Simulation summary

Task: estimate the PBEsol result for Si: the Si(001) surface with 1 B, 2 P and 1 H added, structure 17d547.
Answer: energy change from the start -1.95 eV